Calculated properties

N vacancy near the interface of SiO2 on Si3N4 (model 2), at a depth of 0.0 Å in amorphous Si3N4 from interface 1; TASK (remark: one site in one model; the glass itself may hold the carrier; its rebonding leaves an atom further out short of a bond; the same calculation in HSE06 missed its lab check); transition level above valence band of amorphous Si3N4 (+1/0): 0.90 eV
interstitial H near the interface of amorphous Al2O3 on amorphous Si3N4, 2.3 Å into the amorphous Si3N4 from interface 2, bonded to 1 N at charge +1, bonded to 1 Al + 1 Si at charge -1; r²SCAN (remark: one site in one model; a metastable level in HSE06; the H stays a proton, with its electrons on the stack's own atoms; the same calculation in HSE06 missed its lab check); transition level above valence band of amorphous Si3N4 (+1/0): 3.02 eV